First-principles data

Pt$_{2}$Ge (P6$_{3}$/mmc), on the lattice of Ni2Ge
functional: DFT-r2SCAN
DOS near E$_{F}$ (about ±0.2 eV): 0.356 states/eV per atom

Pd (Fm-3m)
functional: DFT-PBE
DOS near E$_{F}$ (about ±0.2 eV): 2.261 states/eV per atom
average band velocity magnitude at E$_{F}$: 2.729 10⁵ m/s

NiLiSi$_{2}$ (Cmcm)
functional: WC
DOS near E$_{F}$ (about ±0.2 eV): 0.397 states/eV per atom

WHfSe$_{5}$ (I4mm)
functional: DFT-PBE
DOS near E$_{F}$ (about ±0.2 eV): 0.587 states/eV per atom